Calculated properties

Task: estimate the r²SCAN + transition-state theory result for interstitial H in amorphous InGaZnO4 of low density (4.75 g/cm³) (168-atom sample no. 4) (remark: a learned potential made the glass; not checked against measurements).
Answer: proton diffusivity relative to that of the deuteron at 100 °C 3.6, proton diffusivity relative to that of the deuteron at 200 °C 2.5, proton diffusivity relative to that of the deuteron at 300 °C 2.1 and proton diffusivity relative to that of the deuteron at 400 °C 1.9